Computed values

formula; case; theory; remark; minimum ALD-window substrate temperature (50–400 °C scanned) [°C]
thermal ALD of Ru on Ru(10-15) from Ru(cymene)(chd), then O3, then H2; doses: 10 Pa for 2 s then 100 Pa for 10 s then 100 Pa for 10 s, with 5 s purges, chd: 1,3-cyclohexadiene, cymene: p-cymene; a mean-field microkinetic model on r2SCAN+rVV10//rev-vdW-DF2 (worse than guessing on published processes); "this model missed its lab check; every site acts as a step edge in the model; the precursor already loosens a ligand as it lands; the model has no sink for the precursor's carbon, so any that stays limits growth; the window has gaps"; 175
thermal ALD of Ir on Ir(100) from Ir(MeCp)(cod), then H2; doses: 10 Pa for 2 s then 100 Pa for 10 s, with 5 s purges, cod: 1,5-cyclooctadiene; a mean-field microkinetic model on r2SCAN+rVV10//rev-vdW-DF2 (worse than guessing on published processes); "this model missed its lab check; the model has no sink for the precursor's carbon, so any that stays limits growth"; 275